Simulation summary

formula	space group	observed	functional	remark	result
KLaNiN2	C2/m	-	r²SCAN	the magnetic order is undecided	highest magnetic moment on any atom 0.19 Bohr magnetons; spontaneous magnetization 0.04 T; Fermi-level spin polarization magnitude 17 %; E(lowest non-FM order) − E(FM) 0.0 meV per magnetic atom
tetragonal CsV2Se2	I4/mmm	-	r2SCAN+rVV10	-	highest magnetic moment on any atom 1.44 Bohr magnetons; spontaneous magnetization 0.00 T; Fermi-level spin polarization magnitude 0.00 %; E(lowest non-FM order) − E(FM) -64 meV per magnetic atom
Pb2ReTcO6	Imma	-	r²SCAN	the magnetic order is undecided	highest magnetic moment on any atom 1.53 Bohr magnetons; spontaneous magnetization 0.00 T; Fermi-level spin polarization magnitude 0.00 %; E(lowest non-FM order) − E(FM) -46 meV per magnetic atom
monoclinic MnFeGe2	Cm	-	r²SCAN	-	highest magnetic moment on any atom 3.15 Bohr magnetons; spontaneous magnetization 0.00 T; Fermi-level spin polarization magnitude 0.00 %; E(lowest non-FM order) − E(FM) -20 meV per magnetic atom
VS2F	Cmcm	-	r2SCAN+rVV10	-	highest magnetic moment on any atom 1.47 Bohr magnetons; spontaneous magnetization 0.00 T; Fermi-level spin polarization magnitude 0.00 %; E(lowest non-FM order) − E(FM) -46.8 meV per magnetic atom
orthorhombic SrMnN	Cmcm	-	r²SCAN	-	highest magnetic moment on any atom 2.97 Bohr magnetons; spontaneous magnetization 0.00 T; Fermi-level spin polarization magnitude 0.00 %; E(lowest non-FM order) − E(FM) -159 meV per magnetic atom
PuCuHg	P63/mmc	-	r²SCAN	-	highest magnetic moment on any atom 5.15 Bohr magnetons; spontaneous magnetization 0.00 T; Fermi-level spin polarization magnitude 0.00 %; E(lowest non-FM order) − E(FM) -25 meV per magnetic atom
Mn3Ni	P4/mmm	-	r²SCAN	the magnetic order is undecided	highest magnetic moment on any atom 3.83 Bohr magnetons; spontaneous magnetization 1.02 T; Fermi-level spin polarization magnitude 16 %; E(lowest non-FM order) − E(FM) -137 meV per magnetic atom
orthorhombic YCoHfN3	Pmmn	-	r²SCAN	the magnetic order is undecided	highest magnetic moment on any atom 0.97 Bohr magnetons; spontaneous magnetization 0.18 T; Fermi-level spin polarization magnitude 74 %; E(lowest non-FM order) − E(FM) 0.0 meV per magnetic atom
hexagonal ZrCoPd2	P63/mcm	-	r²SCAN	the magnetic order is undecided	highest magnetic moment on any atom 1.17 Bohr magnetons; spontaneous magnetization 0.13 T; Fermi-level spin polarization magnitude 60 %; E(lowest non-FM order) − E(FM) 2 meV per magnetic atom
tetragonal ScTi4Co3Pd12	P4mm	-	r²SCAN	the magnetic order is undecided	highest magnetic moment on any atom 1.83 Bohr magnetons; spontaneous magnetization 0.12 T; Fermi-level spin polarization magnitude 65 %; E(lowest non-FM order) − E(FM) 0.0 meV per magnetic atom
orthorhombic MnFeO2(OH)	Cmc21	-	r2SCAN+U+rVV10	-	highest magnetic moment on any atom 4.14 Bohr magnetons; spontaneous magnetization 0.00 T; E(lowest non-FM order) − E(FM) -93.8 meV per magnetic atom
trigonal Ca3O2	P-3	-	r²SCAN	the magnetic order is undecided	highest magnetic moment on any atom 0.07 Bohr magnetons; spontaneous magnetization 0.02 T; Fermi-level spin polarization magnitude 10 %
SrCrCoPdP3	Pnma	-	r²SCAN	-	highest magnetic moment on any atom 2.49 Bohr magnetons; spontaneous magnetization 0.00 T; Fermi-level spin polarization magnitude 0.00 %; E(lowest non-FM order) − E(FM) -117 meV per magnetic atom
ThMn4Al8	I4/mmm	-	r²SCAN	-	highest magnetic moment on any atom 2.94 Bohr magnetons; spontaneous magnetization 0.00 T; Fermi-level spin polarization magnitude 0.00 %; E(lowest non-FM order) − E(FM) -8 meV per magnetic atom
triclinic CuWNO6	P-1	-	r2SCAN+rVV10	-	highest magnetic moment on any atom 0.68 Bohr magnetons; spontaneous magnetization 0.00 T; E(lowest non-FM order) − E(FM) -13 meV per magnetic atom
monoclinic YBiFeMoO7	Cc	-	r2SCAN+rVV10	-	highest magnetic moment on any atom 3.79 Bohr magnetons; spontaneous magnetization 0.00 T; E(lowest non-FM order) − E(FM) -44 meV per magnetic atom
monoclinic Sc5MgSi	P2/m	-	r²SCAN	-	highest magnetic moment on any atom 0.52 Bohr magnetons; spontaneous magnetization 0.00 T; Fermi-level spin polarization magnitude 0.00 %; E(lowest non-FM order) − E(FM) -20 meV per magnetic atom
trigonal NaMn2O3	P-31m	-	r2SCAN+U	the magnetic order is undecided	highest magnetic moment on any atom 3.86 Bohr magnetons; spontaneous magnetization 0.67 T
Ba2FeNi2N2	Cmce	-	r²SCAN	-	highest magnetic moment on any atom 2.45 Bohr magnetons; spontaneous magnetization 0.00 T; Fermi-level spin polarization magnitude 0.00 %; E(lowest non-FM order) − E(FM) -11 meV per magnetic atom
tetragonal cobalt(II) oxide	P42/mmc	CoO (rock salt, Fm-3m): ordered moment = 3.8 μB (for Co)	r2SCAN+U	-	highest magnetic moment on any atom 2.54 Bohr magnetons; spontaneous magnetization 0.00 T; E(lowest non-FM order) − E(FM) -57 meV per magnetic atom
PaMn2Al2	I4/mmm	-	r²SCAN	-	highest magnetic moment on any atom 3.58 Bohr magnetons; spontaneous magnetization 0.00 T; Fermi-level spin polarization magnitude 0.00 %; E(lowest non-FM order) − E(FM) -109 meV per magnetic atom
monoclinic MnRh3Sb4	Pm	-	r2SCAN+rVV10	-	highest magnetic moment on any atom 3.65 Bohr magnetons; spontaneous magnetization 0.00 T; Fermi-level spin polarization magnitude 0.00 %; E(lowest non-FM order) − E(FM) -36 meV per magnetic atom
orthorhombic barium vanadium sulfide	Cmcm	-	r2SCAN+rVV10	the magnetic order is undecided	highest magnetic moment on any atom 0.97 Bohr magnetons; spontaneous magnetization 0.00 T; E(lowest non-FM order) − E(FM) 0.0 meV per magnetic atom
hexagonal titanium monotelluride	P63/mmc	-	r2SCAN+rVV10	-	highest magnetic moment on any atom 1.27 Bohr magnetons; spontaneous magnetization 0.00 T; Fermi-level spin polarization magnitude 0.00 %; E(lowest non-FM order) − E(FM) -90.8 meV per magnetic atom
orthorhombic Ba2RuO6	Amm2	-	r²SCAN	the magnetic order is undecided	highest magnetic moment on any atom 1.07 Bohr magnetons; spontaneous magnetization 0.17 T; Fermi-level spin polarization magnitude 100 %; E(lowest non-FM order) − E(FM) 0.0 meV per magnetic atom
hexagonal Ti3Co3GaGe2	P-62m	-	r²SCAN	-	highest magnetic moment on any atom 1.40 Bohr magnetons; spontaneous magnetization 0.00 T; Fermi-level spin polarization magnitude 0.00 %; E(lowest non-FM order) − E(FM) -10 meV per magnetic atom
monoclinic Bi2CrSbS6	P21/m	-	r2SCAN+rVV10	the magnetic order is undecided	highest magnetic moment on any atom 2.78 Bohr magnetons; spontaneous magnetization 0.16 T; E(lowest non-FM order) − E(FM) 0.0 meV per magnetic atom
Mo2O2BrCl5	P21	-	r2SCAN+U+rVV10	-	highest magnetic moment on any atom 0.42 Bohr magnetons; spontaneous magnetization 0.00 T; E(lowest non-FM order) − E(FM) -1 meV per magnetic atom
orthorhombic Cu2FeF6	P21212	-	r2SCAN+U	-	highest magnetic moment on any atom 3.42 Bohr magnetons; spontaneous magnetization 0.00 T; E(lowest non-FM order) − E(FM) -12 meV per magnetic atom
tetragonal iron(II) molybdate	I41md	-	HSE06	-	highest magnetic moment on any atom 4.01 Bohr magnetons; spontaneous magnetization 0.00 T; E(lowest non-FM order) − E(FM) -20 meV per magnetic atom
Cu2ThO4	I41/a	-	r2SCAN+U	-	highest magnetic moment on any atom 0.65 Bohr magnetons; spontaneous magnetization 0.00 T; E(lowest non-FM order) − E(FM) -8.3 meV per magnetic atom